1. AlHF<sub>2</sub> adsorbed on the Pt(111) surface: r²SCAN+rVV10//rev-vdW-DF2 (remark: the same calculation in rev-vdW-DF2 missed its lab check on binding energies) adsorption Gibbs free energy ΔG<sub>ads</sub>(T, p) at T = 200 °C and p = 10 Pa, harmonic approximation -0.10 eV, adsorption Gibbs free energy ΔG<sub>ads</sub>(T, p) at T = 300 °C and p = 10 Pa, harmonic approximation 0.13 eV, adsorption Gibbs free energy ΔG<sub>ads</sub>(T, p) at T = 400 °C and p = 10 Pa, harmonic approximation 0.35 eV
2. α-AlF3(01-12) at its sixfold site, reaction Al(OH)* + 2 F* → Al vacancy + AlF2(OH)(g) at a top Al atom (originally bonded to 6 F), 1.92 nm² cell: ωB97M-V//r²SCAN+rVV10 (remark: not checked against measurements) ΔE<sub>des</sub> of the etch product 5.91 eV
3. GaP, Rh at the Ga position (Rh<sub>Ga</sub>), net spin 3 μB at charge -1 and 2 μB at charge -2: r²SCAN (remark: such values missed their lab check) E<sub>rel</sub> (q = -1, from the q = -2 geometry) 0.18 eV, Huang–Rhys factor in charge state -1, starting from the geometry of charge state -2 9.8, effective phonon energy ħΩ in charge state -1, along the -1/-2 configuration coordinate 17 meV, E<sub>rel</sub> (q = -2, from the q = -1 geometry) 0.17 eV, Huang–Rhys factor in charge state -2, starting from the geometry of charge state -1 9.5, effective phonon energy ħΩ in charge state -2, along the -1/-2 configuration coordinate 17 meV
4. TiSi2 in Cmcm, W migration by the interstitial mechanism, axes a < c < b: r²SCAN μ(W) at the transition state 0 μ_B, relaxation volume at the saddle point 29.0 Å^3, nearest tungsten-silicon distance at the transition state 2.33 Å, nearest tungsten-titanium distance at the transition state 2.63 Å
5. SiCl3OCH3 adsorbed on Si-terminated ZrSi2(021) (axes c < a < b): rev-vdW-DF2 (remark: this method missed its lab check; an adsorbed state has a lower form, perhaps behind a barrier) adsorbate binding energy (negative = attractive) -0.45 eV, formation energy with gas-phase CH<sub>4</sub>, H<sub>2</sub>O, SiH<sub>4</sub>, HCl and H<sub>2</sub> molecules as reference -2.65 eV
6. amorphous indium-zinc oxide (1:2 In:Zn), O atom (neighbours Zn at 2.02 Å (which has 4 O), Zn at 2.02 Å (4 O), Zn at 2.05 Å (4 O), In at 2.15 Å (5 O); 1.66 Å from the defect) at an O vacancy (charge +2; the missing O was bonded to 1 In and 3 Zn; nearest metals Zn at 1.8 Å, In at 2.5 Å, Zn at 2.5 Å, Zn at 2.6 Å and In at 3.3 Å): HSE06 ΔSCF on r²SCAN geometries (remark: not checked against measurements; a learned potential made the glass; includes a lasting rearrangement of the glass; without the cell's charged background, about 0.2 eV higher per unit of positive charge) O 1s core-level shift (CLS) from the mean O binding energy in the pristine film 0.63 eV
7. HfO2 in Pca21, Ta on Hf's site next to interstitial H, charge -3, spin 1/2, about C1 symmetry, nucleus: O with 3 Hf at 2.03 to 2.13 Å, 3.26 Å from the atom with the most spin: HSE06 (remark: the electron may be partly the host's own) ¹⁷O principal hyperfine coupling constant (smallest in magnitude) -8.30 MHz, ¹⁷O principal hyperfine coupling constant (middle by magnitude) -8.35 MHz, ¹⁷O principal hyperfine coupling constant (largest in magnitude) -14.5 MHz, A<sub>iso</sub>^core(¹⁷O) 1.33 MHz
8. diamond cubic Si in Fd-3m, interstitial Li, charge +1: HSE06 (partly with r²SCAN force constants) + T-matrix (remark: not checked against measurements) lowest phonon scattering resonance frequency (sharp or broad) from phase-shift analysis 7.1 THz
9. bare Ru(0001), band of the rock of CH3 bonded to three Ru (the lower in wavenumber of 2 such; one mode per cell) at the reacting site after the step GaMe3 → GaMe2* + Me*, 1.0 nm² cell: r²SCAN+rVV10 (remark: not checked against measurements; the product may have lower forms) absolute IR intensity A per cell (E-field perpendicular to the surface) 0.0 km/mol
10. wurtzite AlN in P63mc, Li on Al's site next to Y on Al's site, in its lowest form at each charge: HSE06 (remark: not checked against measurements) lowest eigenvalue of the elastic dipole tensor in charge state -1, with the Fermi level at the VBM (positive for lattice expansion) 2.9 eV, second-largest principal value of the elastic dipole tensor P<sub>ij</sub> at q = -1 with the Fermi level at the valence band edge (positive sign for expansion) 27.9 eV, maximum eigenvalue of the elastic dipole tensor P<sub>ij</sub> for q = -1 and E<sub>F</sub> = E<sub>VBM</sub> (positive = expansive) 29.3 eV
11. pristine (100) facet of Cu, ordered monolayer of the amine C6H7N (R-NH2 → RNH2*, R = phenyl), 5.26 molecules per nm², 2 per cell: rev-vdW-DF2 (remark: this kind of calculation missed its lab check; such changes were mostly too negative; not every molecule is bonded to the surface) coating-induced work function change -1.57 eV
12. hydroxylated (0001) surface of hexagonal La<sub>2</sub>O<sub>3</sub> with 10.0 OH groups per nm², surface O atom (bonded to H and 2 La; accepting an H bond from O; 0.2 Å above the adsorbate-free surface's top heavy atom) beside intact adsorbed MeOH, coverage 0.83 per nm²: r²SCAN on r²SCAN+rVV10 geometries (remark: one of several forms of this termination; the surface is metastable, as it has a lower form; a bond of the surface opens) net Bader charge of the oxygen atom in the ground state -1.36 e
13. C in Fd-3m, interstitial B at the 90° Shockley partial, Burgers vector 1/6⟨112⟩, line along ⟨110⟩, glide plane (111), core structure: glide set, with the double-period reconstruction, one defect per 10.1 Å of line: r²SCAN (remark: this method missed its lab check in Si) binding energy to the dislocation (positive = attractive) at a Fermi level 0.01 eV above the VBM 7.12 eV, binding energy to the dislocation (positive = attractive) at a Fermi level 3.88 eV above the VBM 7.46 eV
14. (101)-oriented α-cristobalite SiO<sub>2</sub> with a single-silanol surface concentration of 4.9 × 10¹⁴ cm⁻², Ti atom (in C9H17N2O3Ti; bonded to 2 N and C, and to O of the surface) of the adsorbed product of the step O-Ti(C5H5)(NMe2)2* + O3 → O-Ti(NMe2)2(C5H5O3)* (earlier: TiCp(NMe2)3 binds at O-H and loses NMe2 as HNMe2), coverage 0.61 per nm²: HSE06 ΔSCF on r²SCAN+rVV10 geometries (remark: not checked against measurements; the product may have lower forms; less sure for a transition metal in a compound) core-level Ti 2p3/2 binding-energy shift (relative to Ti bonded to 3 N and 5 C in gaseous TiCp(NMe2)3) 1.21 eV
15. HfZrO<sub>4</sub> in No. 7, N–Sc complex (N<sub>O</sub>–Sc<sub>Hf</sub>), polar orthorhombic phase, Hf and Zr in alternate (001) planes, charge +3, at a 3-fold site of O, C1 symmetry, local vibrational mode: the 2nd highest of 2, an asymmetric O-N-O stretch: PBEsol at r²SCAN's lattice (remark: its lab check passed, but had no case like this) harmonic wavenumber 927 cm⁻¹
16. ZnO, Ag–N complex (Ag<sub>Zn</sub>–N<sub>O</sub>), charge +2, spin 1, about Cs symmetry, nucleus: O with 3 Zn at 1.92 to 1.94 Å and 1 Ag at 2.25 Å, 3.24 Å from the atom with the most spin, mean of 2 alike: r²SCAN on HSE06 geometries (remark: in a test radical the isotropic part was over 25% off the all-electron value) isotropic hyperfine interaction with the oxygen-17 nucleus -8.94 MHz, anisotropic part b of the ¹⁷O hyperfine interaction (A∥ = a<sub>iso</sub> + 2b) -3.53 MHz
17. InP, Ge at the P position (Ge<sub>P</sub>), charge 0, spin 1/2, about C1 symmetry, nucleus: P with 4 In at 2.56 to 2.59 Å, 4.11 Å from the atom with the most spin: HSE06 (remark: sensitive to the k-mesh; the isotropic part lacks core polarization) isotropic hfcc a(³¹P) 41.9 MHz, ³¹P anisotropic hyperfine coupling constant b (A∥ = a + 2b) 26.5 MHz
18. amorphous GeSe2, one Kr atom, at one cell's lowest site, centred 3.64 Å from the nearest atom of the undisturbed glass, closest contact Kr to Se 3.75 Å: r²SCAN+rVV10 (remark: not checked against measurements; a learned potential made the glass) solution energy E<sub>sol</sub> (gas-phase reference, negative = bound) -0.27 eV, change in zero-point energy on dissolution 0.01 eV
19. bare Si0.5Ge0.5(100), with buckled dimers (p(2×2)), Cl atom (bonded to Si, and to Si of the surface) of intact adsorbed Si2Cl6, coverage 0.82 per nm²: HSE06 ΔSCF on r²SCAN+rVV10 geometries (remark: its lab check passed, but had no case like this; one random arrangement of the alloy; at best metastable, as a reacted form is lower) Cl 2p3/2 core ionization energy (relative to the vacuum level of the surface with no adsorbate, calibrated using one experimental peak) 204.64 eV
20. SiO<sub>2</sub> on Si<sub>0.75</sub>Ge<sub>0.25</sub>(001) biaxially strained to the Si lattice constant, Si atom (bonded to 2 Si at 2.35 Å and 1 Ge at 2.55 Å; 2.0 Å from the defect's centre; 7.9 Å into the Si0.75Ge0.25 from the interface) at a Si vacancy (charge 0; 8.9 Å into the Si0.75Ge0.25 from the interface) in a stack: PBEsol ΔSCF on HSE06 geometries (remark: atoms' shifts narrowly missed their lab check; one small model of the interface; the alloy is an ordered stand-in; the frozen core made Si's shifts 12% too large in test molecules; not converged with the cell's size) Si 2p core-level shift relative to the mean binding energy inside defect-free Si<sub>0.75</sub>Ge<sub>0.25</sub> -0.12 eV, initial-state Si 2p CLS vs. the mean line of the defect-free Si<sub>0.75</sub>Ge<sub>0.25</sub> interior 0.32 eV
21. interstitial hydrogen in amorphous indium tin oxide (In:Sn = 9:1): r²SCAN (remark: a learned potential made the glass; probably too shallow; leaves out levels buried in the valence band) std. dev. over sites of the occupied H KS level, charge -1 0.19 eV
22. the aqueous half-reaction [TiCl(OH)4]⁻ + H2O + H⁺ + e⁻ ⇌ [TiCl(OH)3(H2O)2]⁻: r²SCAN-D4/SMD//B3LYP-D4 with no outer waters (remark: the same calculation in ωB97M-V/SMD missed its lab check; the method's mean absolute error on like measurements is 0.26 V) standard electrode potential relative to the standard hydrogen electrode (SHE) -1.16 V
23. InGaZnO<sub>4</sub> in No. 10, W–Zn complex (W<sub>In</sub>–Zn<sub>Ga</sub>), with its cations ordered, on the In site with 6 O neighbours at a mean 2.19 Å, net spin 0 μB at charge +2 and 1 μB at charge +1: HSE06 (remark: such barriers missed their lab check, and real ones can be far lower) classical e⁻ capture barrier (CCD curve crossing, q<sub>initial</sub> = +2) 0.09 eV, classical hole capture barrier at charge +1 from the configuration coordinate diagram 0.88 eV
24. Co<sub>2</sub>Si in No. 62, disorder due to antisite defects, long-range order parameter 0.91, where 1 is ordered and 0 random, begun with parallel moments: PBEsol (remark: any ferromagnetism of this host is weak, and may not be real) mean absolute local magnetic moment 0.27 μ_B, highest absolute value of the atom-resolved magnetic moments m<sub>i</sub> 1.75 μ_B
25. amorphous indium-gallium oxide (1:1 In:Ga), O atom (bonded to 2 In and 1 Ga; 3.55 Å from the defect) at an O vacancy holding one H (charge +1; as H on metal; the missing O was bonded to 1 In and 2 Ga; nearest metals Ga at 1.9 Å, In at 2.2 Å, Ga at 2.4 Å, Ga at 2.9 Å and Ga at 3.5 Å): r²SCAN (remark: such values missed their lab check; a learned potential made the glass) ¹⁷O quadrupolar coupling constant C_Q 4.30 MHz, asymmetry parameter η of the electric field gradient tensor 0.52
26. polar orthorhombic Hf<sub>0.5</sub>Zr<sub>0.5</sub>O<sub>2</sub> (space group 29) with cation-site Sr at 3.12% and compensating O vacancies on 1.56% of the O sublattice, (111) film at +2% biaxial strain, one quasi-random Zr16Hf15SrO63 cell, lowest unconstrained path found for polarization reversal in 32 formula units: LDA (remark: not checked against measurements) polarization reversal barrier 17.5 meV per formula unit
27. hydrolytic Si–N scission mediated by aqueous NH<sub>3</sub> in a Si(NH<sub>2</sub>)F<sub>2</sub>-NHSiH<sub>3</sub> cluster representing silicon nitride, 3 further explicit waters, etchant at 1 mol/L, associative path: PBE0-D3(BJ)/SMD//B3LYP-D4 (remark: this method missed its lab check; in ωB97M-V/SMD it lies below a neighboring minimum, so is no barrier from that side) TS4 Gibbs energy ΔG referenced to the separate reactants at 25 °C (transfer of hydrogen) -2.7 kJ mol⁻¹, Gibbs free energy of TS5 (H transfer) relative to the separated reactants at 25 °C -7.7 kJ mol⁻¹
28. Ca and Si co-doped wurtzite AlN (16.7% and 16.7% of cation sites, respectively), (0001) film at -2% biaxial strain, one quasi-random Al32Ca8Si8N48 cell, lowest unconstrained path found for polarization reversal in 48 formula units: r²SCAN (remark: not checked against measurements) polarization reversal barrier 63.4 meV per formula unit
29. MgO(100) surface without adsorbates, one impact of a neutral 25 eV Ar atom, incident along the normal, on a line that passes 0.62 Å from O at the top and 1.48 Å from Mg at the top, slab at 0 K, at the moment of the greatest force on the projectile: r²SCAN molecular dynamics (remark: the total energy wasn't well conserved; one trajectory, not a mean) projectile KE 11.48 eV
30. an intermediate of the gas-phase ligand exchange Ni(acac)2 + Al(CH3)3 → Ni(acac)(CH3) + Al(acac)(CH3)2, triplet, with both the old and the new bonds; acac: acetylacetonate: ωB97X-D3(BJ) sum of Hirshfeld charges on the atoms of the first reactant 0.17 e, net spin population (α − β) on the first reactant moiety 1.94
31. a-Si<sub>4</sub>O<sub>5</sub>N<sub>2</sub>, reaction Si-O + HBr → Si-Br + H-O of one molecule with one Si-O bond, at one 1.62 Å bond picked for a low transition state, with the attacked Si bonded to 2 O and 2 N, and the leaving O to 2 Si at an angle of 132° to the bond: PBE0-D3(BJ) on r²SCAN+rVV10 geometries (remark: barely checked against measurements; a learned potential made the glass; probably about 0.2 eV too low, to judge by coupled cluster on molecules; the attacked bond doesn't fully break) energy of the activated complex relative to the free gas and the bare glass 0.46 eV, barrier height from the molecule's lowest-energy configuration adjacent to the bond 0.90 eV
32. Mo in No. 229, solute element Ga at the (110)-oriented free surface, unreconstructed, with the step along [1-11], on the vicinal (5 4 -1) surface with terraces 11.5 Å wide, one Ga per 8.1 Å of step: PBEsol (remark: the same calculation in r2SCAN+rVV10 missed its lab check) terrace-to-step segregation energy (lowest-energy site on each, positive for enrichment at steps) 0.21 eV, change in step formation energy per unit length when Ga moves from a terrace site to a step site -26 meV/Å, base-10 logarithm of the occupation of the most favourable step site relative to the most favourable terrace site (dilute Boltzmann approximation, 25 °C) 3.5, base-10 logarithm of the occupation of the most favourable step site relative to the most favourable terrace site (dilute Boltzmann approximation, 200 °C) 2.2, base-10 logarithm of the occupation of the most favourable step site relative to the most favourable terrace site (dilute Boltzmann approximation, 400 °C) 1.6